Calculated properties

The neutral Mo vacancy (VMo) (site 3 of 3) in Mo3NbSe8 (Pmm2) (24 atoms/cell) was studied in PBE+D3(BJ), where its near-Fermi-level density of states (DOS, window half-width ≈ 0.4 eV) equals 0.638 states/eV per atom.